First-principles data

Q: What does DFT-HSE06 give for a magnesium–vacancy defect pair (Mg(Hf)–Va(O)) in ferroelectric orthorhombic HfO2 (-1 charge state, spin-1/2, at the O site with 3 Hf neighbors at an average distance of 2.10 Å, near-C1 symmetry) (remark: the electron may be partly the host's own)?
A: The summed spin population Σρ(Hf) is 0.50 electrons, the summed spin population Σρ(Mg) is 0.13 electrons and the summed spin population Σρ(O) is 0.37 electrons.